Calculations on F6 Pb2 Sr1(100) [Immm, no. 71] (slab thickness = 8.3 Å) with r²SCAN+rVV10 yield an E_vac − E_VBM of 6.5 eV.
Calculations on S1 Sb4 Sc5 [I4/mmm, no. 139] with v2-sregTM yield a DOS near E_F (about ±0.2 eV) of 0.276 states/eV per atom.
With WC, we obtain for Ti substituting for Hf in Hf4AlP [I422] (1 in 16) a DOS near E_F (about ±0.4 eV) of 0.524 states/eV per atom.
Calculations on In2 S4 Sc1 [C2/m, no. 12] with r²SCAN+D3(BJ) yield a DOS near E_F (about ±0.4 eV) of 0.453 states/eV per atom.
With r²SCAN+rVV10, we obtain for a neutral iron antisite on the gallium site (Fe_{Ga}) in Fe6 Ga1 Ir1 [R3̄m, no. 166] (32-atom supercell, referenced to the pure elements) a defect formation enthalpy ΔH_f of 0.0 eV.
Calculations on Cl5 Ni1 Rb2 [I4mm, no. 107] with PET-OMat-S (machine-learned potential) yield an average volume per atom of 31 Å^3/atom.
Calculations on the (10-10) surface of KPbBi [P63mc] (8.1 Å film) with DFT-r2SCAN yield an electron work function of 3.6 eV.
Calculations on BaSr2Ag12 [Fmmm] with GAM (remark: doubtful: it includes the strain energy of another functional's geometry) yield an E_f of 0.1 eV per atom.
With DFT-HSE06, we obtain for Cu2 La1 Si2 [Fmmm, no. 69] a calculated energy band gap of 0.0 eV. In the lab, Cu2 La1 Si2 (ThCr2Si2 type, I4/mmm) shows a band gap of 0 eV (a metal, no gap).
Calculations on an atomically thin sheet of Bi1 Sb1 Te3 with PBE0@PBE yield an E_vac − E_VBM of 5.7 eV.
With SevenNet-l3i5 (machine-learned potential), we obtain for Ag2 Bi1 K2 Na2 Sb1 [Pm, no. 6] a transverse acoustic velocity v_T in polycrystalline form of 1.129 km s⁻¹ and a Debye temperature from elastic constants of 119.2 K.
With HISS, we obtain for Mg1 Sc1 Y2(110) [P4mm, no. 99] (slab thickness = 7.4 Å) a calculated energy band gap of 0.0 eV.
With MACE-MPA-0 (machine-learned potential), we obtain for Pt substituting for Cu in Cu2ZnGeTe4 [I-42m] (1 in 10) a substitution energy of 0.2 eV.
With DFT-r2SCAN, we obtain for a tin-for-indium substitution (Sn_{In}) in In1 O1 Y3 [Pm3̄m, no. 221] (1/8 substitution) a substitution energy of 0.0 eV.
With vdW-DF3-opt2, we obtain for Bi1 Pd6 Zn1 [P4/mmm, no. 123] a DOS near E_F (about ±0.4 eV) of 0.674 states/eV per atom.
Calculations on N4 Ti3 V2 [C2/m, no. 12] with DFT-r2SCAN yield a lattice parameter along the a axis of 9.761 Å, a b of 2.948 Å, a c-axis lattice parameter of 7.378 Å, a ρ_calc of 5.581 g cm⁻³, a ⟨d_NN⟩ of 2.027 Å and a lattice angle β of the conventional cell of 122.3 °.
Calculations on La5 S4 Tl1 [I4/m, no. 87] with DFT-PBEsol yield a DOS near E_F (about ±0.4 eV) of 0.495 states/eV per atom.
Calculations on a sheet of InSbS [Cm] (1 layer) with DFT-PBEsol (remark: doubtful) yield an electron affinity of 5.1 eV.
Calculations on Ca2 Rh2 Sb1(100) [C2/c, no. 15] (slab thickness = 4.8 Å) with MACE-MPA-0 (machine-learned potential) yield an E_surf of 0.9 J m-2.
Calculations on Br4 Cs2 O2 Pu1 [C2/m, no. 12] with HSE12s yield a max. atomic spin moment m_s of 2.359 Bohr magnetons.
Calculations on Nb1 Pt1 S3 Se1 [Pm, no. 6] with r²SCAN+D3(BJ) yield a bulk modulus K of 45 GPa.
Calculations on neutral interstitial hydrogen (Hᵢ) in alpha-SrGeP₂O₈ (48-atom supercell, referenced to the pure elements) with r²SCAN+D3(BJ) yield a defect formation enthalpy ΔH_f of 2.4 eV.
Calculations on Ge1 Ti2(112̄0) [P6₃/mmc, no. 194] (slab thickness = 13.4 Å) with DFT (LDA) (remark: doubtful: it includes the strain energy of another functional's geometry) yield an E_surf of 2.0 J m-2.
Calculations on As1 Li6 Sb1(112̄0) [P6̄m2, no. 187] (slab thickness = 11.2 Å) with DFT-PBEsol yield a ⟨d_NN⟩ of 2.573 Å, a slab thickness between the outermost nuclei of 9.405 Å and a shortest interatomic distance d_min of 2.464 Å.
Calculations on a neutral S vacancy (next to 2 La and 4 Tl) in LaTl5S4 [P-1] (30-atom cell) with DFT-HSE06 yield a calculated largest gap near E_F of 1.082 eV and a calculated occupied-unoccupied gap of 0.110 eV.
Calculations on Cd1 Pb2 S1 Se2(100) [Imm2, no. 44] (slab thickness = 10.3 Å) with DFT-HSE06 yield a calculated energy band gap of 0.0 eV.
With DFT-HSE06, we obtain for Co3 Ga1 Sc2(101̄0) [P6₃/mmc, no. 194] (slab thickness = 8.6 Å) a calculated energy band gap of 0.0 eV.
Calculations on Al3 Ga1 Hf2 [R3̄m, no. 166] with LDA (VWN) yield a DOS near E_F (about ±0.4 eV) of 0.368 states/eV per atom.
With PBEsol+DMFT, we obtain for a phosphorus-for-nitrogen substitution (P_{N}) (site 2 of 2) in C1 N3 Nb8 [P3̄m1, no. 164] (1/12 substitution) a largest persistent d-electron local moment in the paramagnet of 0.087 Bohr magnetons and an instantaneous d-shell moment (maximum over sites) of 1.699 Bohr magnetons.
Calculations on a potassium-for-barium substitution (K_{Ba}) in Ba1 O5 Si1 Zr1 [C2/c, no. 15] (1/4 substitution) with DFT-PBEsol yield a calculated largest gap near E_F of 4.085 eV and a calculated occupied-unoccupied gap of 0.000 eV.
With HSEsol, we obtain for Al16 Rh7 Ti6 [Fm3̄m, no. 225] a DOS near E_F (about ±0.4 eV) of 0.393 states/eV per atom.
Calculations on GeSSe [Pccm] with DFT (LDA) (remark: doubtful) yield a direction-averaged hole mass m_h (harmonic mean) of 4.707 m_0.